{"compound": "initially bare Mo(100), then modified (added S: 15.2 per nm²)", "system": "recoil ejection of S from the surface, kick along the outward normal to the S atom, which has 3 S-Mo bonds to the surface and is outermost, 0.79 nm² cell at 0 K, one trajectory after a recoil of 6.365 eV", "method": "r2SCAN molecular dynamics", "S rise (t = 8.87 fs) [Å]": 0.53, "S rise (t = 19.84 fs) [Å]": 1.05, "S rise (t = 35.14 fs) [Å]": 1.57, "S rise (t = 56.75 fs) [Å]": 2.07, "S rise (t = 82.22 fs) [Å]": 2.52}